Calculated properties

RPBE run on P at the [1-10]-tilt Σ3 (111) symmetric grain boundary in bcc W, 1.44 solutes per nm² of boundary (remark: the same calculation in r2SCAN missed its lab check) finished: minimum segregation energy over all sites, relative to the most stable bulk W site (negative if bound) = -2.51 eV